The (10-10) surface of NiZn2Al6 [P-62m] (11.9 Å film) was studied in r2SCAN, where its work function equals 4.5 eV. Within HISS+SOC, the (100) surface of TaNb2C3 [P4/nmm] (6.3 Å film) is found to have a work function of 4.2 eV. Within r2SCAN, Co2RhSc3(1 0 1) surface [P4/mmm] (5.9 Å film) (remark: doubtful) is found to have a work function of 3.4 eV. A sheet of Hf2TaSe6 [R-3] (4 layers) was studied in r2SCAN+D3(BJ), where its work function equals 5.0 eV. FeB4(10-10) surface [P6_3/mmc] (9.9 Å film) was studied in HSE06 (remark: doubtful), where its work function equals 5.2 eV. Within LDA, a film, in (100) orientation, of ScCaSe2 (about 8 Å thick ({110} on the underlying cubic axes)) is found to have a work function of 3.2 eV. The (0001) surface of DyOF [R-3m] (12.6 Å film) was studied in PBEsol+SOC, where its work function equals 4.6 eV. The (001) surface of Au3Sn2Ge2 [C2/m] (12.5 Å film) was studied in MGGAC, where its work function equals 4.7 eV.